| compound | space group | system | theory | remark | substitution energy [eV] |
|---|---|---|---|---|---|
| 1T-TiSe2 | P-3m1 | germanium substitutional on selenium, 1-in-18 replacement | rev-vdW-DF2 | - | 2.35 |
| InPd2F8 | C2/m | chlorine substitutional on fluorine (site 3 of 3), 1-in-24 replacement | BEEF-vdW | doubtful: it includes the strain energy of another functional's geometry | 1.61 |
| Ga2ZnMn | P4/mmm | mercury substitutional on zinc, 1-in-8 replacement | PBEsol | - | 0.85 |
| CuSc4C2Sb | P-6m2 | gallium substitutional on antimony, 1-in-4 replacement | PBEsol | - | 0.43 |